## Cu2TaN2Br (P-6m2)
LDA results
D(E) averaged from about 0.2 eV below to about 0.2 eV above E_F: 0.719 states/eV per atom

## niobium phosphide (P-6m2), +0.5% biaxial strain in the (0001) plane
SCAN results
D(E) averaged from about 0.2 eV below to about 0.2 eV above E_F: 0.224 states/eV per atom
mean carrier speed at the Fermi energy: 3.501 10⁵ m/s
energy relative to the unstrained structure: 0.604 meV/atom
average in-plane stress (σ_xx + σ_yy)/2 (tensile > 0): 1.451 GPa

## vanadium molybdenum carbide VMoC (P3m1), +1% biaxial strain in the (11-20) plane
optB88-vdW results
D(E) averaged from about 0.2 eV below to about 0.2 eV above E_F: 0.518 states/eV per atom
mean carrier speed at the Fermi energy: 4.371 10⁵ m/s

## zincblende chromium(II) selenide
PBE results
D(E) averaged from about 0.2 eV below to about 0.2 eV above E_F: 0.694 states/eV per atom
mean carrier speed at the Fermi energy: 4.198 10⁵ m/s
spin polarisation near the Fermi level: 100 %
largest on-site spin moment: 3.476 Bohr magnetons
E − E(NiAs-type): 126.1 meV/atom
measured: CrSe (phase not stated): ordered moment 2.9 μB (for Cr, in the basal plane, only the component perpendicular to c; non-collinear umbrella structure, total moment is larger, neutron diffraction)

## rubidium copper manganese nitride RbCuMnN2 (P-4m2), at 6 GPa
LDA results
D(E) averaged from about 0.2 eV below to about 0.2 eV above E_F: 0.682 states/eV per atom
spin polarisation near the Fermi level: 19.74 %
largest on-site spin moment: 2.189 Bohr magnetons

## manganese indium antimonide Mn6InSb (P-6m2), spins ferromagnetic
LDA results
D(E) averaged from about 0.2 eV below to about 0.2 eV above E_F: 1.271 states/eV per atom
spin polarisation near the Fermi level: 33.62 %
largest on-site spin moment: 1.524 Bohr magnetons

## MnP-type FeP (Pnma)
PBE results
remark: doubtful
D(E) averaged from about 0.2 eV below to about 0.2 eV above E_F: 0.209 states/eV per atom

## intermetallic Rh4Ti3Al (Im-3m), on the lattice of Ni4Ti3Al
LDA results
D(E) averaged from about 0.2 eV below to about 0.2 eV above E_F: 1.052 states/eV per atom

## LaIr3Ge2 (P6/mmm)
AM05 results
D(E) averaged from about 0.2 eV below to about 0.2 eV above E_F: 0.344 states/eV per atom

## CrFeAlSb (P21), +2% uniaxial strain along [001], other dimensions held
PBE results
remark: doubtful: the average over energy may be far from the value at the Fermi level itself, and can even change the other way
D(E) averaged from about 0.2 eV below to about 0.2 eV above E_F: 0.545 states/eV per atom
spin polarisation near the Fermi level: -41.48 %

## rock-salt lanthanum antimonide (Fm-3m)
revPBE+D3(BJ)-ATM results
remark: doubtful
D(E) averaged from about 0.2 eV below to about 0.2 eV above E_F: 0.144 states/eV per atom

## intermetallic PtCu6 (R-3m)
revTPSS results
D(E) averaged from about 0.2 eV below to about 0.2 eV above E_F: 0.329 states/eV per atom

## intermetallic MnNiAg2 (P4/mmm)
LDA results
D(E) averaged from about 0.2 eV below to about 0.2 eV above E_F: 0.587 states/eV per atom
mean carrier speed at the Fermi energy: 3.763 10⁵ m/s
spin polarisation near the Fermi level: -38.11 %
largest on-site spin moment: 3.563 Bohr magnetons

## hexagonal Ni2In (P63/mmc), at 4 GPa
PBEsol results
remark: doubtful
D(E) averaged from about 0.2 eV below to about 0.2 eV above E_F: 0.649 states/eV per atom

## ordered NiSi0.25Ge0.75 (Pm)
PBE results
D(E) averaged from about 0.2 eV below to about 0.2 eV above E_F: 0.292 states/eV per atom

## ordered Sn0.5Ge0.5 (C2/m), +4.5% biaxial strain in the (010) plane
rSCAN results
D(E) averaged from about 0.2 eV below to about 0.2 eV above E_F: 0.424 states/eV per atom

## indium sodium selenide InNaSe (P4/mmm)
PBE results
D(E) averaged from about 0.2 eV below to about 0.2 eV above E_F: 0.340 states/eV per atom
mean carrier speed at the Fermi energy: 6.319 10⁵ m/s
polycrystalline shear modulus in the Voigt-Reuss-Hill approximation: 9.92 GPa
VRH Young's modulus: 25.30 GPa
stiffness matrix element C11: 30.63 GPa
stiffness matrix element C12: 15.79 GPa

## B2 ScCd (Pm-3m)
r²SCAN results
D(E) averaged from about 0.2 eV below to about 0.2 eV above E_F: 0.854 states/eV per atom
mean carrier speed at the Fermi energy: 4.105 10⁵ m/s
polycrystalline shear modulus in the Voigt-Reuss-Hill approximation: 38.42 GPa
VRH Young's modulus: 98.20 GPa
stiffness matrix element C11: 97.72 GPa
stiffness matrix element C12: 61.61 GPa

## NbZrO4 (P-4m2)
BLYP results
D(E) averaged from about 0.2 eV below to about 0.2 eV above E_F: 0.676 states/eV per atom

## magnesium copper oxide MgCu3O4 (P-43m), at 8 GPa
PBE results
remark: doubtful
D(E) averaged from about 0.2 eV below to about 0.2 eV above E_F: 0.826 states/eV per atom
spin polarisation near the Fermi level: -34.08 %

## WTaCAl (R3m)
PBE results
D(E) averaged from about 0.2 eV below to about 0.2 eV above E_F: 0.743 states/eV per atom
mean carrier speed at the Fermi energy: 3.814 10⁵ m/s
stiffness matrix element C11: 314.2 GPa
stiffness matrix element C12: 98.77 GPa
stiffness matrix element C13: 131.1 GPa
stiffness matrix element C33: 341.7 GPa

## intermetallic RuPtPdNi (Pmmm), on the lattice of FePtPdNi
LAK results
D(E) averaged from about 0.2 eV below to about 0.2 eV above E_F: 0.862 states/eV per atom
mean carrier speed at the Fermi energy: 3.520 10⁵ m/s
spin polarisation near the Fermi level: -51.05 %
largest on-site spin moment: 2.176 Bohr magnetons

## L10 NbIr
PBE results
D(E) averaged from about 0.2 eV below to about 0.2 eV above E_F: 0.830 states/eV per atom
mean carrier speed at the Fermi energy: 6.082 10⁵ m/s

## ordered Ge0.125Si0.875 (R3), +2.25% shear strain between [1-100] and [0001]
LDA results
D(E) averaged from about 0.2 eV below to about 0.2 eV above E_F: 0.111 states/eV per atom
energy relative to the unstrained structure: 1.919 meV/atom
τ: 1.505 GPa